Simulation summary

| Formula | Case | Method | On-site force constant (stiffest axis, with all other atoms held) [eV/Å²] | On-site force constant (middle axis, with all other atoms held) [eV/Å²] | On-site force constant (softest axis, with all other atoms held) [eV/Å²] |
|---|---|---|---|---|---|
| aluminum nitride | Si–Ga complex (Si$_\text{Al}$–Ga$_\text{Al}$), charge -1, Cs symmetry, atom: the defect's Si, with 4 N as neighbours | DFT-r2SCAN | 40.7 | 31.5 | 27.8 |